1. ordered AlSe0.75S0.25 [P3m1]: PBE+D3(BJ) (remark: doubtful) mean atomic volume 24 Å3/atom
2. MgCuP [Pnma]: MACE-MPA-0 (machine-learned potential) mean atomic volume 15 Å3/atom
3. Br3Cs2Ge2I3 [Cm], (001)-plane biaxial strain: -3.6%: GLLB-SC computed min. direct gap 0.509 eV
4. MnMoN2 [P-6m2], +1% biaxial strain in the (11-20) plane: PBEsol unit-cell parameter a 2.834 Å, c-axis length 10.61 Å, density ρ 8.117 g/cm3, average distance from each atom to its closest neighbor 2.079 Å, minimum first-shell coordination distance d_min of N 2.052 Å, maximum distance from N to its first-shell neighbors 2.147 Å
5. ordered Ti0.5Hf0.5C [P63mc]: PBEsol (remark: doubtful) density of electronic states g(E) within roughly 0.2 eV on either side of the Fermi level 0.072 states/eV per atom
6. gallium phosphide: PBE hole eff. mass (directional harmonic avg.) 0.190 mₑ; vs experiment: hole mass = 0.5 m_e (mean value)
7. ScY [P-6m2], (0001)-plane biaxial strain: +2.4%: PBEsol mean atomic volume 28 Å3/atom
8. CN2Nb2Ti [P3m1]: PET-OMAD-S (machine-learned potential) stiffness matrix element C44 171.6 GPa, VRH Poisson's ratio 0.286, longitudinal wave speed cL in a polycrystal 7.972 km s⁻¹, polycrystalline transverse sound velocity 4.367 km s⁻¹, θD^el 665.8 K